Simulation summary

| formula | space group | method | a [Å] | lattice parameter c [Å] |
|---|---|---|---|---|
| TiSn<sub>2</sub>S<sub>3</sub>Se<sub>3</sub> | P3m1 | PBE+D3(BJ) | 3.665 | 17.60 |